DFT results

With r²SCAN+rVV10, we obtain for Cu6InGe in P4/mmm a near-Fermi-level density of states (DOS, window half-width ≈ 0.2 eV) of 0.281 states/eV per atom.
With r²SCAN+D3(BJ)-ATM, we obtain for germanium tetrabromide in I-42m (pressurized to 4.5 GPa) (remark: doubtful) a hole conductivity effective mass (directional harmonic mean) of 0.740 m₀.
With DFT-PBEsol, we obtain for Heusler FeGaNi2 (tetrahedral spin order) a near-Fermi-level density of states (DOS, window half-width ≈ 0.4 eV) of 1.063 states/eV per atom, a maximum spin magnetic moment on a single atom of 2.700 Bohr magnetons and a ΔE vs. the FM-start solution of 88.09 meV per Fe atom.
Calculations on CuMoF6 in P3 with N12 (remark: doubtful) yield a near-Fermi-level density of states (DOS, window half-width ≈ 0.4 eV) of 0.629 states/eV per atom, a spin polarization P close to the Fermi level of -35.47 % and a maximum spin magnetic moment on a single atom of 1.589 Bohr magnetons.